Calculated properties

PBEsol on HSE06 geometries run on baddeleyite-type hafnium(IV) oxide, complex formed by substitutional S on the O site and substitutional Y on the Hf site, charge 0, spin 1/2, on the O site with 3 Hf at a mean 2.08 Å, about C1 symmetry, nucleus: Hf with 6 O at 2.05 to 2.24 Å and 1 S at 2.44 Å, 2.44 Å from the atom with the most spin (remark: this charge is never the stable one) finished: net spin on the atom (in its Voronoi cell) = 0.015 electrons